DFT results

Q: What does r2SCAN+rVV10 give for the reaction Si-Si + H2O → Si-OH + H-Si of one molecule with one Si-Si bond in hydrogenated amorphous silicon carbide (SiC:H) with 42% H (modelled as Si40C44H60) (at one 2.49 Å bond picked for a low product, with the attacked Si bonded to 1 H, 2 C and 1 Si, and the leaving Si to 3 C and 1 Si at angles of 98°, 107° and 135° to the bond, in the product) (remark: the glass is a bond-switching model)?
A: The net Bader charge of the silicon atom under attack is 2.89 e, the Bader effective charge of the departing Si atom is 2.68 e, the QTAIM charge of the molecule's O atom is -1.47 e and the atoms-in-molecules (AIM) net charge of the transferred hydrogen is -0.67 e.

Q: What does r2SCAN+rVV10 give for the reaction Si-O + H2O → Si-OH + H-O of one molecule with one Si-O bond in organosilicate glass (SiCOH) with two methyl groups to three Si (modelled as Si27C18O45H54) (at one 1.64 Å bond picked for a low product, with the attacked Si bonded to 3 O and 1 C, and the leaving O to 2 Si at an angle of 140° to the bond, before the molecule comes) (remark: the glass is a bond-switching model)?
A: The net Bader charge of the silicon atom under attack is 3.16 e and the Bader effective charge of the departing O atom is -1.65 e.

Task: estimate the r2SCAN+rVV10 result for the reaction Si-CH3 + H2 → Si-H + CH4 of one molecule with one Si-CH3 bond in a-SiCN:H with 39 at.% H (modeled as Si₃₆N₂₂C₂₈H₅₄) (pre-reaction complex at one 1.86 Å Si–C bond chosen for a low-energy transition state, attacked Si bonded to 3 N and 1 C, leaving C bonded to 3 H and 1 Si at 109°, 112° and 113° to that bond) (remark: the glass is a bond-switching model).
Answer: net Bader charge of the silicon atom under attack 3.03 e, Bader effective charge of the departing C atom -0.72 e, partial charge (Bader) on the attacking H of the molecule 0.00 e and atoms-in-molecules (AIM) net charge of the transferred hydrogen 0.00 e

Q: What does r2SCAN+rVV10 give for the reaction Si-N + HF → Si-F + H-N of one molecule with one Si-N bond in non-crystalline Si₂N₂O (at one 1.73 Å bond picked for a low transition state, with the attacked Si bonded to 3 O and 1 N, and the leaving N to 3 Si at angles of 116° and 123° to the bond, with the molecule beside it, before it reacts) (remark: a learned potential made the glass)?
A: The net Bader charge of the silicon atom under attack is 3.23 e, the Bader effective charge of the departing N atom is -2.32 e, the QTAIM charge of the molecule's F atom is -0.80 e and the atoms-in-molecules (AIM) net charge of the transferred hydrogen is 0.69 e.

Task: estimate the r2SCAN+rVV10 result for the reaction Si-O + H2O → Si-OH + H-O of one molecule with one Si-O bond in ordinary-density a-SiO₂ constructed with a bond-switching algorithm (product state for one 1.62 Å Si–O bond chosen for a low-energy transition state, attacked Si bonded to 4 O, leaving O bonded to 2 Si with a bond angle of 122°) (remark: the glass is a bond-switching model; the attacked bond doesn't fully break).
Answer: net Bader charge of the silicon atom under attack 3.26 e, Bader effective charge of the departing O atom -1.54 e, QTAIM charge of the molecule's O atom -1.45 e and atoms-in-molecules (AIM) net charge of the transferred hydrogen 0.71 e

Task: estimate the r2SCAN+rVV10 result for the reaction Si-C + H2O → Si-OH + H-C of one molecule with one Si-C bond in a-SiCN:H with 21 at.% H (modeled as Si₄₆N₃₂C₂₆H₂₈) (at one 1.91 Å bond picked for a low product, with the attacked Si bonded to 2 N and 2 C, and the leaving C to 1 H and 3 Si at angles of 84°, 114° and 122° to the bond, with the molecule beside it, before it reacts) (remark: the glass is a bond-switching model).
Answer: net Bader charge of the silicon atom under attack 2.94 e, Bader effective charge of the departing C atom -2.09 e, QTAIM charge of the molecule's O atom -1.25 e and atoms-in-molecules (AIM) net charge of the transferred hydrogen 0.60 e

Q: What does r2SCAN+rVV10 give for the reaction Si-H + H2 → Si-H + H2 of one molecule with one Si-H bond in amorphous hydrogenated silicon nitride (SiN:H) with 20 atomic percent hydrogen (simulation cell Si₄₄N₆₂H₂₆) (at one 1.45 Å bond picked as typical, with the attacked Si bonded to 1 H and 3 N, and the leaving H to 1 Si, in the product) (remark: the glass is a bond-switching model)?
A: The net Bader charge of the silicon atom under attack is 2.98 e and the partial charge (Bader) on the attacking H of the molecule is -0.67 e.